{"compound": "the reaction RuCl4* → RuCl3* + Cl* on Al-terminated RuAl(100)", "method": "r2SCAN+rVV10//rev-vdW-DF2", "remark": "this method puts whole depositions too far uphill; a bond is so stretched that an adsorbate may be little more than its pieces; may be bound too weakly, as this method favours another spin", "reaction energy (each species adsorbed separately) [eV]": 0.02}
{"compound": "amorphous SiO2 with 4.1 OH per nm²", "system": "O atom (in C3H7AlO; bonded to C and Al; accepting an H bond from O) of the adsorbed product of the step O-H* + O-AlMe(OiPr)* → (O)2Al(OiPr)* + CH4 (earlier: AlMe2(OiPr) monomer binds at O-H and loses Me as CH4), coverage 0.69 per nm²", "method": "PBEsol ΔSCF on r2SCAN+rVV10 geometries", "remark": "its lab check passed, but had no case like this; one small patch, and a learned potential made the glass; the surface is metastable, as it has a lower form; the product may have lower forms", "core-level O 1s binding energy (from the vacuum level of the adsorbate-free surface, calibrated to one measured line) [eV]": 537.61, "core-level O 1s binding-energy shift (relative to the substrate's own line) [eV]": -0.56}
{"compound": "cubic gallium antimonide", "system": "substitutional Ge on the Sb site, [defect] = 1×10²⁰ cm⁻³, q = -1, ignoring scattering from mobile carriers", "method": "PBEsol (partly with r2SCAN force constants) + T-matrix and Boltzmann transport", "remark": "the same calculation in r2SCAN missed its lab check on dopants that give free carriers; the defect's scattering is probably a little low; the host's gap nearly or wholly closes in this functional", "lattice thermal conductivity at 200 K [W/(m K)]": 39.6, "lattice thermal conductivity at 400 K [W/(m K)]": 18.4, "lattice thermal conductivity at 600 K [W/(m K)]": 11.2}
{"compound": "BaAs3", "space_group": "C2/m", "system": "r2SCAN structure, axes c < b < a", "method": "r2SCAN meta-GGA", "remark": "without dispersion, so weakly bound layers or chains may lie too far apart; its Fermi surface is small, so slight doping could change this greatly; it has a gap, or nearly one, in some functional, so may be no metal", "mean Fermi velocity [×10⁵ m/s]": 3.19}
{"compound": "diamond cubic silicon", "space_group": "Fd-3m", "system": "As–As defect pair (As_Si–As_Si), lowest formation energy configuration for each q", "method": "HSEsol", "lowest principal value of the elastic dipole (positive if it expands the crystal) (charge 0) [eV]": 0.1, "middle principal value of the elastic dipole (positive if it expands the crystal) (charge 0) [eV]": 0.1, "highest principal value of the elastic dipole (positive if it expands the crystal) (charge 0) [eV]": 8.5}
{"compound": "4H-silicon carbide", "system": "As–N defect pair (As_Si–N_C), 4H polytype, charge 0, Cs symmetry, atom: the defect's N, with 3 Si as neighbours", "method": "RPBE at r2SCAN's lattice", "single-atom (Einstein) wavenumber (stiffest axis, with all other atoms held) [cm-1]": 778}
{"compound": "amorphous Si2N2O with NH2, OH and NH surface densities of 1.7, 3.4 and 3.4 nm⁻², respectively", "system": "etch step (*NH)2(*O)Si(OH) + HF(g) + NH3(g) → (*NH)2(*O)SiF + H2O(g) + NH3(g) (HF replacing OH, with NH3 as the proton's relay), Si center, neighbors before reaction O (1.62 Å), O (1.66 Å), N (1.70 Å) and N (1.73 Å), scission of the 1.62 Å bond, 1.18 nm² cell", "method": "r2SCAN+rVV10", "remark": "its edge-sharing tetrahedra may be unusually reactive; one patch of a glass that a learned potential made; one site of one small amorphous model; the surface is metastable, as it has a lower form", "length of the new Si-F bond in the product [Å]": 1.59}
{"compound": "electron-induced dipolar dissociation of gaseous SiH2(OH) into SiH2⁺ and OH⁻", "method": "ωB97M-V//ωB97X-D3(BJ)", "remark": "not checked against measurements", "thermochemical threshold energy at 0 K [eV]": 11.46}
{"compound": "third intermediate in the aqueous cleavage of the Si-F bond of SiF3-F by NH3", "system": "3 further explicit waters, etchant at 1 mol/L, associative path; at this point: adduct", "method": "B3LYP-D4/C-PCM", "Si-F distance (bond to the leaving group) [Å]": 1.692}
{"compound": "the aqueous equilibrium [CdCl2(H2O)4] + Cl⁻ ⇌ [CdCl3(H2O)3]⁻ + H2O", "method": "ωB97M-V/SMD//B3LYP-D4 with no outer waters", "remark": "this method missed its lab check; the method's mean absolute error on like measurements is 8.1 log units", "log10 of the binding constant at 25 °C": 6.1, "standard Gibbs energy of reaction at 25 °C [kJ/mol]": -35.0}
{"compound": "clean molybdenum (110) surface", "system": "ordered monolayer of the thiol C10H5F17S (R-SH → RS* + ½ H2, R = 1H,1H,2H,2H-perfluorodecyl), Γ = 2.86 molecules nm⁻², 1/cell", "method": "rev-vdW-DF2", "remark": "this kind of calculation missed its lab check; such tilts were far too large", "tilt of the tails from the surface normal [degrees]": 47}
{"compound": "SiH2Cl_ads → SiHCl_ads + H_ads on silicon-terminated CoSi2(111)", "method": "harmonic transition-state theory on RPBE//rev-vdW-DF2", "log10 of the forward rate constant in s⁻¹ (200 °C)": 11.1, "log10 of the forward rate constant in s⁻¹ (300 °C)": 11.4, "log10 of the forward rate constant in s⁻¹ (400 °C)": 11.6, "log10 of the backward rate constant in s⁻¹ (300 °C, per site at unit coverages)": 8.1}
{"compound": "two-atom system of uncharged Ne and Cs in free space", "system": "lowest-energy state found, zero impact parameter, as a function of c.m. collision energy", "method": "scalar-relativistic ωB97M-V", "remark": "not checked against measurements; the basis may hold a barely bound electron too tightly", "distance of closest approach (at 3000 eV) [Å]": 0.3391}
{"compound": "β polymorph of Ga2O3 (C2/m) with 9.5×10²⁰ cerium atoms per cm³ in place of 2.5% of its gallium atoms", "system": "dopants: neutral and periodic, site neighbors: 6 O, lattice: undoped r2SCAN, SOC: off", "method": "r2SCAN meta-GGA", "remark": "the same calculation in HSE06 missed its lab check; dopant states pin the Fermi level, so the carrier count is an estimate", "rise of the absorption edge (undoped host with as many electrons in rigid bands) [eV]": 0.536, "optical effective mass (undoped host with as many electrons in rigid bands) [m_e]": 0.339, "unscreened plasma energy (undoped host with as many electrons in rigid bands) [eV]": 1.08}
{"compound": "Ce-doped o-ZrO2 (Pca2₁) at 6.25% of the cation sites, with the dopants layered in successive adjacent cation planes perpendicular to b", "system": "crossing pathway (O through the cation planes, via Pbcm), uniform ferroelectric switching in a Zr30Ce2O64 supercell at zero stress", "method": "DFT (PBEsol)", "remark": "not checked against measurements", "switching barrier [meV per formula unit]": 137.2, "energy of the reversed state relative to the start, with the dopants left in place [meV per formula unit]": -0.1, "spontaneous polarization (half the charge switched along c) [μC/cm²]": 67.9}
{"compound": "monoclinic hafnium oxide", "space_group": "P21/c", "system": "substitutional Si on the Hf site, isotropic average, 1×10²⁰ cm⁻³ neutral defects, Si displaced from the lattice site after relaxation", "method": "r2SCAN + T-matrix and Boltzmann transport", "remark": "this method missed its lab check; the host's anharmonic force constants fit less well than usual", "lattice thermal conductivity at 200 K [W/(m K)]": 13.6, "lattice thermal conductivity at 400 K [W/(m K)]": 7.65, "lattice thermal conductivity at 600 K [W/(m K)]": 5.51}
{"compound": "a-InGaZnO (In:Ga:Zn = 1:3:2)", "system": "Zn atom (bonded to 3 O; to 4 O without the defect; 2.65 Å from the defect) at an O vacancy (charge 0; the missing O was bonded to 2 Ga and 1 Zn; nearest metals Ga at 1.5 Å, Ga at 1.8 Å, Zn at 2.7 Å, Ga at 3.4 Å and Zn at 3.5 Å)", "method": "LAK on r2SCAN geometries", "remark": "such values missed their lab check; a learned potential made the glass", "quadrupole coupling C_Q of ⁶⁷Zn [MHz]": 53.7}
{"compound": "gas-phase DEA reaction MoF3Cl3 + e⁻ → MoF2Cl3 + F⁻", "method": "r2SCAN-D4//ωB97X-D3(BJ)", "remark": "not checked against measurements", "thermochemical threshold energy at 0 K [eV]": 0.18}
{"compound": "an O vacancy in amorphous Ga-Zn oxide (Ga:Zn = 2:1)", "system": "168-atom sample no. 4", "method": "HSE06 + transition-state theory with r2SCAN prefactors", "remark": "a learned potential made the glass; not checked against measurements", "log10 of the defect's diffusivity in cm²/s (at 100 °C, Fermi level at the conduction band minimum, with trapping at charge 0)": -29.6, "log10 of the defect's diffusivity in cm²/s (at 200 °C, Fermi level at the conduction band minimum, with trapping at charge 0)": -23.5, "log10 of the defect's diffusivity in cm²/s (at 300 °C, Fermi level at the conduction band minimum, with trapping at charge 0)": -19.5, "log10 of the defect's diffusivity in cm²/s (at 400 °C, Fermi level at the conduction band minimum, with trapping at charge 0)": -16.6}
{"compound": "decomposition of surface-bound RuH(PF3)3 to Ru(PF3)3* and H* on Ru/Si-terminated CsCl-type RuSi (110)", "method": "rev-vdW-DF2", "Ru-H distance in the transition state (breaking bond) [Å]": 4.34, "magnitude of the transition state's imaginary frequency (rigid slab) [cm-1]": 926, "net Bader charge on the adsorbate in the transition state [e]": -0.77, "zero-point correction to the forward barrier [eV]": -0.12}
{"compound": "tantalum disilicide (TaSi2)", "space_group": "P6222", "system": "vacancy-mediated W diffusion, substitutional on the Ta site, paired with a Ta vacancy, chemical potentials limited by the elemental phases or spontaneous vacancy formation, competing compounds neglected", "method": "r2SCAN meta-GGA", "remark": "this method missed its lab check; a lower path may be missing; diffusion in real samples may be far faster", "activation energy of diffusion with equilibrium vacancies (Ta-rich) [eV]": 9.24, "activation energy of diffusion with equilibrium vacancies (Si-rich) [eV]": 7.87}
{"compound": "CO2 on N/Ti-terminated TiN(100)", "method": "r2SCAN+rVV10//rev-vdW-DF2", "remark": "the same calculation in rev-vdW-DF2 missed its lab check", "adsorption energy (negative if bound) [eV]": -1.15, "formation energy (against H2O(g), CH4(g) and H2(g)) [eV]": 1.18}
{"compound": "rhodium cluster (n = 4) on a bare theta-phase TaN(0001) substrate with an tantalum-terminated surface", "system": "unreacted with the surface", "method": "DFT (PBEsol)", "remark": "the same calculation in r2SCAN+rVV10 missed its lab check; a larger cell may hold a lower, longer shape", "energy of the heaped or upright form less the flat-lying form [eV]": 3.73}
{"compound": "InAs (F-43m) with Ge replacing 1.56% of the As atoms (2.8×10²⁰ cm⁻³)", "system": "regular array of uncharged dopant atoms, r2SCAN+rVV10-optimized cell of the undoped host, spin-orbit effects omitted", "method": "TASK on r2SCAN geometries", "remark": "not checked against measurements", "shift on doping of the lowest level into which the valence band edge splits [eV]": -0.343, "spectral weight of the lowest level into which the valence band edge splits [%]": 10, "shift on doping of the second-lowest level into which the valence band edge splits [eV]": 0.082, "spectral weight of the second-lowest level into which the valence band edge splits [%]": 90}